Al₃Cu₂Ir₂Pt in No. 35; DFT-r2SCAN; near-Fermi-level density of states (DOS, window half-width ≈ 0.4 eV) 0.337 states/eV per atom
NiCuAl2 in P4/mmm, Ag substituting for Cu, 25% Ag; DFT-PBEsol; near-Fermi-level density of states (DOS, window half-width ≈ 0.4 eV) 0.245 states/eV per atom
FeSi-type AlPt, neutral Al_Pt defect, cell size N_atoms = 32; LAK; near-Fermi-level density of states (DOS, window half-width ≈ 0.4 eV) 0.162 states/eV per atom
ordered Hf₀.₅Ti₀.₅IrSi₂ in No. 6, Pt_Ir defect (site 1 of 2), 1 of 8 replaced; DFT-PBEsol; near-Fermi-level density of states (DOS, window half-width ≈ 0.4 eV) 0.492 states/eV per atom
CoCuFe₄O₈ in No. 216; DFT-PBEsol; near-Fermi-level density of states (DOS, window half-width ≈ 0.4 eV) 0.783 states/eV per atom; spin polarization near the Fermi level -87.06 %; highest spin moment of any atom 2.179 Bohr magnetons; energy relative to the composition-weighted average of CuFe₂O₄ and CoFe₂O₄ in their I41/amd forms -6.511 meV per atom
ordered SnSSe₀.₅Te₀.₅ in No. 156, Sb_Te defect, ε_biaxial = -0.75%, strain plane (0001) in the ordered-cell basis, doping level 1/4; PBE+D3(BJ); near-Fermi-level density of states (DOS, window half-width ≈ 0.4 eV) 0.268 states/eV per atom
ordered Hf₀.₆Zr₀.₄N in No. 71; MS2; near-Fermi-level density of states (DOS, window half-width ≈ 0.4 eV) 0.300 states/eV per atom
Al₂C₄Hf₃Nb₃ in No. 164; DFT-PBE; near-Fermi-level density of states (DOS, window half-width ≈ 0.4 eV) 0.318 states/eV per atom
NbNiAl2 in I-4m2; DFT-r2SCAN; near-Fermi-level density of states (DOS, window half-width ≈ 0.4 eV) 0.787 states/eV per atom
fcc iridium; DFT-PBEsol; near-Fermi-level density of states (DOS, window half-width ≈ 0.4 eV) 0.865 states/eV per atom
CuIrNi in No. 156; DFT-PBE; near-Fermi-level density of states (DOS, window half-width ≈ 0.4 eV) 1.183 states/eV per atom; spin polarization near the Fermi level -19.57 %; highest spin moment of any atom 0.514 Bohr magnetons
TiNi2In in Fm-3m; TPSS; near-Fermi-level density of states (DOS, window half-width ≈ 0.4 eV) 0.794 states/eV per atom
TaMoSe4 in P-6m2; DFT-r2SCAN; near-Fermi-level density of states (DOS, window half-width ≈ 0.4 eV) 0.347 states/eV per atom
Th₃Y in No. 221, La_Th defect, 1 of 24 replaced; DFT-r2SCAN; near-Fermi-level density of states (DOS, window half-width ≈ 0.4 eV) 1.506 states/eV per atom
S₂SnTe₂Ti in No. 156; optB88-vdW (remark: doubtful); near-Fermi-level density of states (DOS, window half-width ≈ 0.4 eV) 0.392 states/eV per atom
CoIP in No. 29; DFT (LDA); near-Fermi-level density of states (DOS, window half-width ≈ 0.4 eV) 0.639 states/eV per atom
Ti3VC2N2 in R3m, S substituting for C (next to 3 Ti and 3 V), 25% S; DFT-PBEsol; near-Fermi-level density of states (DOS, window half-width ≈ 0.4 eV) 0.456 states/eV per atom
CoNiSi4 in R-3m, neutral Co-on-Ni antisite, 24-atom cell; DFT-PBEsol; near-Fermi-level density of states (DOS, window half-width ≈ 0.4 eV) 0.222 states/eV per atom
InNbSe₂Te₂ in No. 10, Cl_Te defect, 1 of 8 replaced; PBE+D3(BJ); near-Fermi-level density of states (DOS, window half-width ≈ 0.4 eV) 0.419 states/eV per atom
Al₆MoTi in No. 12, neutral V_Al defect (next to 8 Al, 2 Mo and 2 Ti), cell size N_atoms = 24; DFT-r2SCAN; near-Fermi-level density of states (DOS, window half-width ≈ 0.4 eV) 0.359 states/eV per atom
ordered PtPdGe₀.₅Si₁.₅ in No. 6, Ga_Si defect (site 2 of 3), Ga doping level: 16.7%; LDA+SOC; near-Fermi-level density of states (DOS, window half-width ≈ 0.4 eV) 0.257 states/eV per atom
Cu₂Na in No. 227, La_Na defect, 1 of 8 replaced; DFT-r2SCAN; near-Fermi-level density of states (DOS, window half-width ≈ 0.4 eV) 0.338 states/eV per atom
CMoNTi in No. 156; DFT-r2SCAN; near-Fermi-level density of states (DOS, window half-width ≈ 0.4 eV) 0.185 states/eV per atom; spin polarization near the Fermi level 2.99 %; highest spin moment of any atom 0.734 Bohr magnetons
Ag₃In in No. 164, neutral V_Ag defect (next to 9 Ag and 3 In), cell size N_atoms = 36; DFT-PBEsol (remark: doubtful); near-Fermi-level density of states (DOS, window half-width ≈ 0.4 eV) 0.290 states/eV per atom
NZr₂ in No. 136, neutral Oᵢ defect, cell size N_atoms = 24; DFT-PBE; near-Fermi-level density of states (DOS, window half-width ≈ 0.4 eV) 0.479 states/eV per atom
Ni3PtSi4 in Pm, Ag substituting for Ni (site 2 of 3), 1 in 12; DFT (LDA); near-Fermi-level density of states (DOS, window half-width ≈ 0.4 eV) 0.308 states/eV per atom
S₂Sb₂SnTe₂ in No. 166; DFT-PBEsol (remark: doubtful: the average over energy may be far from the value at the Fermi level itself, and can even change the other way); near-Fermi-level density of states (DOS, window half-width ≈ 0.4 eV) 0.331 states/eV per atom
CNZr₂ in No. 166, Hf_Zr defect, 1 of 14 replaced; DFT-PBE; near-Fermi-level density of states (DOS, window half-width ≈ 0.4 eV) 0.254 states/eV per atom
N₂WZr in No. 187, neutral V_N defect (next to 3 W and 2 Zr), cell size N_atoms = 32; DFT-PBE; near-Fermi-level density of states (DOS, window half-width ≈ 0.4 eV) 0.403 states/eV per atom
1T-titanium disulfide, neutral S_Ti defect, cell size N_atoms = 27; optB86b-vdW (remark: doubtful); near-Fermi-level density of states (DOS, window half-width ≈ 0.4 eV) 0.178 states/eV per atom
NbMoPt4Si6 in Pm, Zn substituting for Pt (site 3 of 4), 1 in 8; DFT-PBEsol; near-Fermi-level density of states (DOS, window half-width ≈ 0.4 eV) 0.215 states/eV per atom
Cu₃In₂Pd₃ in No. 25, Au_Cu defect (site 3 of 3), Au doping level: 8.33%; BLYP; near-Fermi-level density of states (DOS, window half-width ≈ 0.4 eV) 0.328 states/eV per atom